Calculated properties

## La2Ir4GaSi3 (P-4m2)
GGA-PBEsol results
DOS near E$_{F}$ (about ±0.4 eV): 0.556 states/eV per atom

## magnesium titanium carbide MgTi$_{2}$C (R$\bar{3}$m), (11$\bar{2}$0) surface plane, 9.2 Å thick layer
TM results
DOS near E$_{F}$ (about ±0.2 eV): 0.867 states/eV per atom